| compound | space group | system | theory | static dielectric constant κ |
|---|---|---|---|---|
| RbY2InS4 | P-6m2 | +1% biaxial strain in the (11-20) plane | r2SCAN | 19.0 |
| ordered Cs₀.₅Na₀.₅Br | #166 | under 3 GPa | r2SCAN | 5.0 |